{"formula": "complex of one oxygen vacancy and 2 hydrogen atoms near the a-HfO₂/a-InGaZn₄O₇ interface", "case": "depth in a-InGaZn₄O₇ = 1.8 Å, relative to interface 1", "xc": "TASK", "remark": "one site in one model; shallow levels aren't counted; the passivant doesn't stay bonded at the defect; its depth differs with its charge", "equilibrium charge state for EF = E_VBM of a-InGaZn₄O₇ [e]": 4, "q(EF = E_CBM), a-InGaZn₄O₇ [e]": 2}
{"formula": "vacant O site with 2 N occupying 2 adjacent O sites, near the amorphous Al₂O₃/amorphous InGaZn₄O₇ interface", "case": "depth in a-Al₂O₃ = 0.2 Å, relative to interface 1", "xc": "TASK", "remark": "one site in one model; shallow levels aren't counted; a nearby site is lower; a lower state of another sort isn't counted; includes a wider rearrangement of the stack", "equilibrium charge state for EF = E_VBM of a-InGaZn₄O₇ [e]": 4, "q(EF = E_CBM), a-InGaZn₄O₇ [e]": 0.00}